DFT results

rev-vdW-DF2 predicts that Sc2Ge2S5 in P-3m1 has an effective mass of electrons of 0.38 m_0.
r2SCAN predicts that ordered Hf₀.₅Zr₀.₅O₂ in Pmmn (under biaxial strain of +1.5% in the (001) plane, other dimensions fixed) has an effective mass of electrons of 0.97 m_0.
PBEsol predicts that PbZnS2 in Cm (+1.5% biaxial strain in the (010) plane) has an effective mass of electrons of 0.21 m_0.
PBEsol gives matlockite-type SrFCl in P4/nmm (+2.4% biaxial strain in the (001) plane) an effective mass of electrons of 0.55 m_0.
r²SCAN+D3(BJ) gives CdSSe₄ in Pmn2₁ (+0.8% [100] uniaxial strain) (remark: doubtful) an effective mass of electrons of 1.20 m_0.
LDA predicts that ordered MoSe₀.₇₅S₁.₂₅ in Cm (remark: doubtful) has an effective mass of electrons of 0.64 m_0.
LDA predicts that Li₂CdSiSe₄ in I-4 (under biaxial strain of +2.4% in the (001) plane, other dimensions fixed) has an effective mass of electrons of 0.23 m_0.
r²SCAN+D3(BJ) gives InGa3Se4 in P3m1 an effective mass of electrons of 0.12 m_0.
When unstrained Sb2Se3 (Pnma) is measured, the electron mass is 2.2 m_e. PBE+D3(BJ) predicts that diantimony triselenide (Sb₂Se₃) in Pnma (uniaxial [010] strain of +3%, laterally clamped) (remark: doubtful) has an effective mass of electrons of 0.25 m_0.
PBEsol gives Cd2HgS3 in P3m1 (+2% biaxial strain in the (0001) plane) an effective mass of electrons of 0.05 m_0.
PBEsol predicts that ordered CdS₀.₅Se₀.₅ in P3m1 has an effective mass of electrons of 0.08 m_0.
PBEsol gives Ba₃ZrSn₂O₉ in P4/mmm (-1.2% (001) biaxial strain) an effective mass of electrons of 0.22 m_0.
GLLB-SC predicts that Sn3Ge3N8 in C2 (-0.5% uniaxial strain along [100]) has an effective mass of electrons of 0.16 m_0.
PBE+D3(BJ) predicts that GeSnS₃Se in P3m1 has an effective mass of electrons of 0.38 m_0.
r2SCAN predicts that LiBiTeO₆ in Imma has an effective mass of electrons of 0.37 m_0.
PW91 predicts that InGaO₃ in R3c (+1.5% (11-20) biaxial strain) has an effective mass of electrons of 0.14 m_0.
LAK predicts that In₃BN₄ in Pm has an effective mass of electrons of 0.12 m_0.
PBE+D3(BJ) predicts that diantimony trisulfide (Sb₂S₃) in R-3m (remark: doubtful: the gap is so narrow that the bands may be inverted) has an effective mass of electrons of 0.18 m_0.
PBEsol predicts that PbCd₃Te₄ in R3m has an effective mass of electrons of 0.16 m_0.
LDA predicts that In₄Ga₂P₃As₃ in Cm (-1.5% (001) biaxial strain) (remark: doubtful: the gap is so narrow that the bands may be inverted) has an effective mass of electrons of 0.03 m_0.
PBE+D3(BJ) predicts that AuAgO8Br2 in R3m (at 1.5 GPa) (remark: doubtful: the gap is so narrow that the bands may be inverted) has an effective mass of electrons of 0.14 m_0.
PBEsol gives Pb₃ZrTi₂O₉ in Cmmm an effective mass of electrons of 0.69 m_0.
PBEsol gives PtSnS in P2₁3 (under +1.12% shear between [110] and [001]) an effective mass of electrons of 1.44 m_0.
In experiments on HgS (zinc blende, F-43m), the electron mass is 0.05 m_e. PBE+D3(BJ) predicts that cinnabar (mercury(II) sulfide) in P3₂21 (remark: doubtful) has an effective mass of electrons of 0.70 m_0.
PBEsol predicts that ordered AlP₀.₃₇₅As₀.₆₂₅ in Amm2 (with the lattice vectors of Ga₈P₃As₅) has an effective mass of electrons of 0.31 m_0.
revPBE predicts that PbCdS2O6 in Pm (-0.75% biaxial strain in the (001) plane) has an effective mass of electrons of 1.04 m_0.
PBE gives HfSnS₄ in P3m1 an effective mass of electrons of 0.55 m_0.
vdW-DF-C09 gives TiSnS₄ in P3m1 an effective mass of electrons of 0.74 m_0.
PBEsol predicts that GaAlO3 in R3m (+2% biaxial strain in the (0001) plane) has an effective mass of electrons of 0.29 m_0.
PBE predicts that a two-dimensional structure of MoSSe (in-plane uniaxial ε = +1.6%, ⊥ shortest lattice translation, other dimensions kept constant) has an effective mass of electrons of 0.49 m_0.
In experiments on SiO2 (amorphous), the electron mass is 0.5 m_e (film, tunnelling effective mass, thermally grown thin oxide, Fowler-Nordheim tunnelling). PW91 predicts that α-quartz silicon(IV) oxide (+2.4% (0001) biaxial strain) has an effective mass of electrons of 0.73 m_0.
RPBE predicts that rosiaite-type strontium metaantimonate has an effective mass of electrons of 0.42 m_0.